DFT-HSE06 predicts that an ordered Cs0.5Rb0.5BiS2(100) slab (C2, #5) (film 11.8 angstroms in thickness) (remark: doubtful: it includes the strain energy of another functional's geometry) has a specific surface energy of 0.22 J m-2.

DFT-r2SCAN predicts that a CsAsH(010) slab (C2/m, #12) (film 8.5 angstroms in thickness) has a specific surface energy of 0.40 J m-2.

DFT-HSE06 gives an Y2CaSe4(110) slab (Imma, #74) (film 5.8 angstroms in thickness) a specific surface energy of 0.37 J m-2.

SevenNet-l3i5 (machine-learned potential) predicts that an Au8Sb(100) slab (I4/mmm, #139) (film 8.9 angstroms in thickness) has a specific surface energy of 0.74 J m-2.

HSE12s predicts that a La2C2O(010) slab (C2/c, #15) (film 8.6 angstroms in thickness) (remark: doubtful: it includes the strain energy of another functional's geometry) has a specific surface energy of 0.78 J m-2.

DFT-r2SCAN gives an IrMnCrSi(110) slab (F-43m, #216) (film 8.2 angstroms in thickness) (remark: doubtful: it includes the strain energy of another functional's geometry) a specific surface energy of 2.22 J m-2.

DFT-HSE06 predicts that a CoRu2Sc3(110) slab (P4/mmm, #123) (film 8.9 angstroms in thickness) (remark: doubtful: it includes the strain energy of another functional's geometry) has a specific surface energy of 2.16 J m-2.

r2SCAN+rVV10 gives the (100) surface of Ac4CoCl5 (Immm) (4.0 Å film) a specific surface energy of 0.62 J m-2.

PET-OMAD-S (machine-learned potential) predicts that a Ga2Ca4N(101) slab (I41/amd, #141) (film 9.3 angstroms in thickness) has a specific surface energy of 0.60 J m-2.

AM05 predicts that a Zn2V3N(001) slab (P4132, #213) (film 8.1 angstroms in thickness) (remark: doubtful: it includes the strain energy of another functional's geometry) has a specific surface energy of 3.36 J m-2.

PET-OMAD-S (machine-learned potential) predicts that an ordered In0.25Al0.75As0.75Sb0.25(11-20) slab (R3m, #160) (film 4.2 angstroms in thickness) has a specific surface energy of 0.55 J m-2.

vdW-DF3-opt2 gives a TiCuGe(010) slab (Pnma, #62) (film 9.5 angstroms in thickness) (remark: doubtful: it includes the strain energy of another functional's geometry) a specific surface energy of 2.00 J m-2.

DFT-HSE06 predicts that the (010) surface of CdGePAs (Cc) (12.4 Å film) has a specific surface energy of 0.62 J m-2.

vdW-DF3-opt2 predicts that a PtTe5(100) slab (P2/m, #10) (film 20.4 angstroms in thickness) (remark: doubtful: it includes the strain energy of another functional's geometry) has a specific surface energy of 0.40 J m-2.

DFT-PBEsol predicts that a ScLuY2O6(010) slab (P21/c, #14) (film 10.9 angstroms in thickness) has a specific surface energy of 1.40 J m-2.

PET-OMAD-S (machine-learned potential) gives an ordered Hf0.5Ti0.5Te2(110) slab (Imma, #74) (film 11.0 angstroms in thickness) a specific surface energy of 0.43 J m-2.

DFT-HSE06 predicts that a SnAg5Sc6(001) slab (Immm, #71) (film 7.2 angstroms in thickness) (remark: doubtful: it includes the strain energy of another functional's geometry) has a specific surface energy of 1.29 J m-2.

DFT-PBEsol gives a Cd3SSeTe(010) slab (Cc, #9) (film 7.5 angstroms in thickness) a specific surface energy of 0.28 J m-2.

DFT-PBEsol gives the (110) surface of Sc4AuGa3 (P4/mmm) (4.7 Å film) a specific surface energy of 1.35 J m-2.

Stillinger-Weber (force field) gives a Zn2CdS3(10-10) slab (P31m, #157) (film 17.5 angstroms in thickness) a specific surface energy of 1.05 J m-2.

DFT-HSE06 gives a Zn2MgO3(100) slab (Pmn21, #31) (film 9.7 angstroms in thickness) a specific surface energy of 1.14 J m-2.

DFT-PBEsol gives a ZrMgN2(110) slab (I41/amd, #141) (film 7.9 angstroms in thickness) a specific surface energy of 2.73 J m-2.

DFT-HSE06 predicts that an AgIrSc2(110) slab (Fm-3m, #225) (film 9.3 angstroms in thickness) (remark: doubtful: it includes the strain energy of another functional's geometry) has a specific surface energy of 1.36 J m-2.

HISS gives the (010) surface of In2Ga2STe5 (Cm) (4.2 Å film) (remark: doubtful: it includes the strain energy of another functional's geometry) a specific surface energy of 0.19 J m-2.